Calculated properties

| formula | symmetry | case | functional | result | experiment |
|---|---|---|---|---|---|
| CsO3Br | R3m | - | DFT (PBEsol) | formation energy -0.79 eV per atom | formation enthalpy -89.82 kcal/mol (298 K) |
| hafnon (hafnium silicate) | - | at 6 GPa | DFT (PBEsol) | change in volume -2.440 % | - |